{"compound": "Zr2Cu", "space_group": "C2/m", "system": "r2SCAN structure, axes b < c < a", "method": "r²SCAN + Boltzmann transport with a constant mean free path", "remark": "not checked against measurements", "transverse orbital magnetoresistance Δρ/ρ (averaged over three axes, with field times mean free path at 100 T nm) [%]": 1.9, "transverse orbital magnetoresistance Δρ/ρ (averaged over three axes, with field times mean free path at 1000 T nm) [%]": 50, "longitudinal orbital magnetoresistance Δρ/ρ (averaged over three axes, with field times mean free path at 100 T nm) [%]": 1.2, "longitudinal orbital magnetoresistance Δρ/ρ (averaged over three axes, with field times mean free path at 1000 T nm) [%]": 27}
{"compound": "gas-phase dissociation MgMe(NH2)⁻ → MgMe⁻ + NH2", "method": "ωB97M-V//ωB97X-D3(BJ)", "remark": "not checked against measurements; the ion is at best metastable", "dissociation energy at 0 K [eV]": 2.80}
{"compound": "NH2CHCH2NH2⁺ + H + 2e⁻ channel in electron ionization of gaseous H2NCH2CH2NH2", "system": "parent molecule: ethylenediamine", "method": "B2GP-PLYP-D3(BJ)//ωB97X-D3(BJ)", "remark": "this method's mean absolute error is over its lab check's limit", "thermochemical threshold energy at 0 K [eV]": 9.14}
{"compound": "Fe_2 cluster on graphene", "system": "unreacted with the surface", "method": "DFT (PBEsol)", "remark": "the same calculation in r2SCAN+rVV10 missed its lab check", "energy of the heaped or upright form less the flat-lying form [eV]": -0.07}
{"compound": "a free-standing (-111) film of 5 cation layers cut from monoclinic (P21/c) ZrO2", "system": "with 1 × (3 O replaced by 2 N) on each face per 44 Å² cell", "method": "r²SCAN+rVV10", "remark": "not checked against measurements; the k-mesh can miss a band edge", "electron affinity (from the bulk band edge, mean of both faces) [eV]": 2.12}
{"compound": "InN", "system": "Cl interstitial (Cl_i)", "method": "r²SCAN with HSE06 band edges + a hydrogenic model with r²SCAN's band mass", "remark": "an unsure finite-size correction; a lower state may be missing; this method missed its lab check", "transition level above valence band (+1/0) [eV]": 0.67, "transition level below conduction band (+1/0) [eV]": 0.01}
{"compound": "Si0.5Ge0.5(100)-(2×1), with one F on each dimer atom", "system": "etch step F2(g) → F (on a further Ge) + F (on its neighbour Ge and a further Ge), with the surface's Ge-Ge parted (the first reaction of F2 near the Si-Ge back bond of (*Ge)(*Si)SiF2; once the site has reacted with 1 F2), at a site where one Si atom starts bonded to F at 1.59, F at 1.59, Si at 2.34, Ge at 2.38 Å, 1.22 nm² cell", "method": "transition-state theory on rev-vdW-DF2//r²SCAN+rVV10", "remark": "r2SCAN+rVV10 missed its lab check on barriers; another bond may react more easily; one random arrangement of the alloy; the saddle may be that of another motion", "log10 of the rate of crossing the barrier in s⁻¹ (from the gas at 1 Torr, per free site, 25 °C)": 4.1, "log10 of the rate of crossing the barrier in s⁻¹ (from the gas at 1 Torr, per free site, 250 °C)": 3.7, "log10 of the rate of crossing the barrier in s⁻¹ (from the gas at 1 Torr, per free site, 600 °C)": 3.7}
{"compound": "non-crystalline SiO2 with 4.1 surface OH groups per square nanometer", "system": "reaction O-[C3H9Si]* + AlEt3 → O-AlEt2* + [C3H9Si]Et (AlEt3 = triethylaluminium) at a full inhibitor layer of (dimethylamino)trimethylsilane (bound by SiMe3(NMe2) + H* → SiC3H9* + C2H7N; 2.8 per nm²), less one molecule per cell,, 1.45 nm² cell", "method": "r²SCAN+rVV10", "remark": "not checked against measurements; one patch of a glass that a learned potential made; the slab has a lower form", "transition-state energy (relative to the separated reactants) [eV]": 1.17, "activation barrier (from the adsorbed state) [eV]": 2.25, "reaction energy (from the separated reactants to the adsorbed products) [eV]": -1.41, "reaction energy (from the separated reactants to the separated products) [eV]": -1.10}
{"compound": "rutile GeO2", "space_group": "P42/mnm", "system": "Mn at the Ge position (MnGe), in its lowest form at each charge", "method": "HSE06 hybrid DFT", "remark": "the supercell may bias an open shell's anisotropy; not checked against measurements", "lowest principal value of the elastic dipole (positive if it expands the crystal) (charge 0) [eV]": -1.1, "middle principal value of the elastic dipole (positive if it expands the crystal) (charge 0) [eV]": -0.3, "highest principal value of the elastic dipole (positive if it expands the crystal) (charge 0) [eV]": 0.1}
{"compound": "baddeleyite-type HfO2", "system": "Rh interstitial (Rh_i), net spin 0 μB at charge +3 and 1 μB at charge +2", "method": "r2SCAN meta-GGA", "remark": "a lower electronic state was found; the host also self-traps holes; such energies were too low in their lab check", "vertical photoionization energy (hole release from charge +3) [eV]": 2.67}
{"compound": "clean (110) facet of Mo", "system": "MoO2Br2 adsorbed on a full inhibitor layer of bis(dimethylamino)dimethylsilane (bound by SiMe2(NMe2)2 → SiC6H17N2* + ½ H2; 2.0 per nm²), 1.54 nm² cell", "method": "transition-state theory on r²SCAN+rVV10", "remark": "not checked against measurements; it binds more strongly between the inhibitors; the adsorbed precursor is ionized, so this holds only at about one per cell; with estimated vibrations", "Arrhenius activation energy of molecular desorption (400 °C) [eV]": 1.42, "log10 of the prefactor of molecular desorption in s⁻¹ (400 °C)": 17.0, "log10 of the rate constant of molecular desorption in s⁻¹ (250 °C)": 3.3, "log10 of the rate constant of molecular desorption in s⁻¹ (400 °C)": 6.4, "log10 of the rate constant of molecular desorption in s⁻¹ (550 °C)": 8.3}
{"compound": "single Ta atom on freestanding 1T-HfS2 monolayer with one S vacancy in the top S layer", "system": "where it lands from above, in a periodic sheet of 47 atoms", "method": "r²SCAN+rVV10", "highest filled level relative to the vacuum (on the atom's side) [eV]": -5.31, "lowest empty level relative to the vacuum (on the atom's side) [eV]": -4.73}
{"compound": "ZnInGaO4", "space_group": "R3m", "system": "oxygen vacancies, ordered model, (3 Ga + 1 Zn)-coordinated O site, charge +2, no free-carrier scattering, 1e20 defects/cm³", "method": "PBEsol (partly with r²SCAN force constants) + T-matrix and Boltzmann transport", "remark": "the same calculation in r2SCAN missed its lab check on dopants that give free carriers; the defect's scattering is probably a little low; the change in the bonds probably reaches beyond the atoms calculated; the real, disordered material conducts heat much less well; a lower structure may have been missed; this charge state may not be the stable one", "mean phonon-defect scattering rate (0.5 THz) [ns⁻¹]": 0.040, "mean phonon-defect scattering rate (1 THz) [ns⁻¹]": 0.58, "mean phonon-defect scattering rate (1.5 THz) [ns⁻¹]": 2.9, "mean phonon-defect scattering rate (2 THz) [ns⁻¹]": 9.9, "mean phonon-defect scattering rate (3 THz) [ns⁻¹]": 67, "mean phonon-defect scattering rate (4 THz) [ns⁻¹]": 88}
{"compound": "gas-phase reaction AlH(CH3)Br → AlHBr + CH3", "method": "a collision-limit estimate on CCSD(T)//PBE0-D3(BJ) with Lindemann falloff", "remark": "not checked against measurements", "log10 of an upper bound on the rate constant in s⁻¹ (300 °C, in 100 Pa of N2)": -14.1}
{"compound": "near-interfacial nitrogen vacancy in the Si2N2O/Si(001) system", "system": "4.6 Å into the amorphous Si2N2O from interface 2, at a site bonded to 3 Si", "method": "HISS", "remark": "one site in one model; shallow levels aren't counted", "stable charge across the gap of Si [e]": 1}
{"compound": "(Ga, V) co-doped rutile TiO2 with 1 Ga and 1 V on Ti sites in 8 formula units", "system": "lowest arrangement found, stress-free, space group P1, the ideal rutile cell's axes a ≤ b", "method": "r²SCAN+rVV10", "remark": "not checked against measurements", "lattice constant a [Å]": 4.586, "lattice constant b [Å]": 4.589, "lattice constant c [Å]": 2.943, "volume per formula unit [Å³]": 30.97, "largest deviation of a cell angle from 90° [degrees]": 0.8}
{"compound": "GaN", "system": "Ga vacancy defect complexed with Ge at the Ga position (VGa–GeGa), charge -1, spin 1/2, about Cs symmetry, nucleus: N with 3 Ga at 1.85 to 1.86 Å, 3.49 Å from the atom with the most spin, mean of 2 alike", "method": "HSE06 hybrid DFT", "net p spin on the atom (in its PAW sphere) [electrons]": 0.018}
{"compound": "gaseous MoOFCl", "system": "name: chlorofluorooxomolybdenum", "method": "binary-encounter-Bethe (BEB) theory on Hartree-Fock orbitals with an ωB97M-V threshold", "remark": "not checked against measurements; Hartree-Fock's electronic state may differ from DFT's", "peak total electron-impact ionization cross section [Å²]": 8.86, "electron energy at the peak of the ionization cross section [eV]": 90}
{"compound": "sapphire (Al2O3)", "system": "Ge at the Al position (GeAl), in its lowest form at each charge", "method": "r2SCAN meta-GGA", "remark": "not checked against measurements", "lowest principal value of the elastic dipole (positive if it expands the crystal) (charge -1, Fermi level at the valence band top) [eV]": 9.0, "middle principal value of the elastic dipole (positive if it expands the crystal) (charge -1, Fermi level at the valence band top) [eV]": 25.7, "highest principal value of the elastic dipole (positive if it expands the crystal) (charge -1, Fermi level at the valence band top) [eV]": 25.7}
{"compound": "pristine AlN(10-10) after adsorption of 2.2 HCl/nm²", "system": "0.93 nm² cell", "method": "r²SCAN+rVV10", "mean Bader charge before the modification (surface N bonded to 1 H of the added atoms) [e]": -2.42, "mean Bader charge after the modification (surface N bonded to 1 H of the added atoms) [e]": -2.09, "mean length of the intact back bonds to Al before the modification (surface N bonded to 1 H of the added atoms) [Å]": 1.804, "mean length of the intact back bonds to Al after the modification (surface N bonded to 1 H of the added atoms) [Å]": 1.880}
{"compound": "GSFE-curve midpoint (u/b = 0.5, b = 1/6[11-2]) on (111) in random fcc Ag0.75Cu0.25", "system": "without segregation", "method": "r2SCAN meta-GGA", "remark": "rough", "expansion normal to the fault [Å]": 0.07}
{"compound": "gaseous C6F5", "system": "name: pentafluorophenyl radical", "method": "binary-encounter-Bethe (BEB) theory on Hartree-Fock orbitals with an ωB97M-V threshold", "remark": "its ionization threshold is unsure", "peak total electron-impact ionization cross section [Å²]": 12.9}
{"compound": "Pca2₁ ZrO2 with 6.25% Ge on the cation sites", "system": "(111) film at +2% biaxial strain, one quasi-random Zr30Ge2O64 cell, uniform polarization reversal through the tetragonal structure", "method": "r²SCAN+rVV10", "remark": "this method missed its lab check; the polar phase is strongly distorted; the path passes a structure below both polar states; the tetragonal structure is distorted; real films switch at far lower fields", "intrinsic coercive field from the path's steepest slope (forward) [MV/cm]": 9.0, "intrinsic coercive field from the path's steepest slope (backward) [MV/cm]": 6.4}
{"compound": "gaseous Se(OH)(OEt)", "system": "name: ethoxo(hydroxo)selenium", "method": "ωB97M-V//ωB97X-D3(BJ)", "Se 4p share of the extra electron's orbital in the relaxed anion [%]": 73, "O 2p share of the extra electron's orbital in the relaxed anion [%]": 23, "root-mean-square radius of the extra electron's orbital in the relaxed anion [Å]": 1.7}
{"compound": "H at the (10-12)[1-210] symmetric tilt boundary in hexagonal close-packed Ru", "system": "interstitial, 2.92 solute atoms per nm²", "method": "LAK + Landauer transport", "remark": "the same calculation in r2SCAN missed its lab check on pure metals' clean boundaries", "specific resistance added to the clean boundary's [fΩ m²]": 0, "specific resistance [fΩ m²]": 0.549, "mean electron reflection probability [%]": 48.9, "Landauer conductance per area [×10¹⁵ S/m²]": 0.8906}
{"compound": "the gas-phase dissociation GaMe(OH)2 → GaMe(OH) + OH", "method": "B2GP-PLYP-D3(BJ)//ωB97X-D3(BJ)", "remark": "not checked against measurements", "bond dissociation energy at 0 K [eV]": 4.49}
{"compound": "amorphous phase of In-Ga-Zn-O with 1:1:4 cation stoichiometry", "system": "O atom (bonded to 1 Ga and 2 Zn; 3.27 Å from the defect) at an O vacancy holding one H (charge -1; as H on metal; the missing O was bonded to 4 Zn; nearest metals Zn at 1.9 Å, Zn at 2.1 Å, Zn at 2.1 Å, Zn at 2.8 Å and Zn at 3.0 Å)", "method": "r2SCAN meta-GGA", "remark": "such values missed their lab check; a learned potential made the glass; it may ionize in a larger cell; metals trap two of the electrons, and in HSE06 such forms are almost never as stable as charge +1", "quadrupole coupling C_Q of ¹⁷O [MHz]": -4.09, "field-gradient asymmetry η": 0.71}
{"compound": "F on O's site in a stack of orthorhombic Hf0.5Zr0.5O2 between W(001) electrodes with 6.0 more O per nm²", "system": "2.4 Å from the electrode's outer plane at interface 1, at a site bonded to 1 W + 2 Zr, 7.5×10¹³ per cm²", "method": "HSE06 hybrid DFT", "remark": "one site in one model; only its sign was checked against measurements", "shift of the electron barrier (positive if the effective work function rises) [eV]": -0.10}
{"compound": "amorphous GaZnO_x (Ga/Zn = 2/1)", "system": "Ga atom (bonded to 5 O at 1.83 to 2.17 Å), defect-free, quenched sample 2", "method": "LAK on r²SCAN geometries", "remark": "such values missed their lab check; a learned potential made the glass", "quadrupole coupling C_Q of ⁷¹Ga [MHz]": -20.5}
{"compound": "Mo2N", "space_group": "I41/amd", "system": "free-standing wire, 0.59 nm across and running along [001],, 18 atoms per repeat, as Mo12N6", "method": "r2SCAN meta-GGA", "remark": "not checked against measurements", "excess energy over the bulk crystal (0 K) [eV/atom]": 1.279, "excess energy per nominal surface area (0 K) [J/m²]": 2.52}
{"compound": "gaseous Ni(CO)3(thf)", "system": "name: tricarbonyl(tetrahydrofuran)nickel", "method": "binary-encounter-Bethe (BEB) theory on Hartree-Fock orbitals with an ωB97M-V threshold", "remark": "not checked against measurements; its ionization threshold is unsure; Hartree-Fock's electronic state may differ from DFT's", "total electron-impact ionization cross section at 50 eV [Å²]": 18.4, "total electron-impact ionization cross section at 70 eV [Å²]": 20.8, "total electron-impact ionization cross section at 100 eV [Å²]": 21.5, "total electron-impact ionization cross section at 200 eV [Å²]": 18.8, "total electron-impact ionization cross section at 500 eV [Å²]": 12.1, "total electron-impact ionization cross section at 1000 eV [Å²]": 7.61}
{"compound": "GaAs", "system": "N at the As position (NAs), in its lowest form at each charge", "method": "r2SCAN meta-GGA", "relaxation volume (charge 0) [Å³]": -29.3, "slope of the formation energy with tensile biaxial strain in the (001) plane (charge 0) [meV/%]": 151, "slope of the formation energy with tensile strain under uniaxial stress along [110] (charge 0) [meV/%]": 74}